Simulation summary

r2SCAN+U gives InMoO₃ in P-1, triclinic a formation energy of -1.76 eV per atom.

r²SCAN gives K₂ZrGe₂O₇ in C2/c, monoclinic a formation energy of -2.43 eV per atom.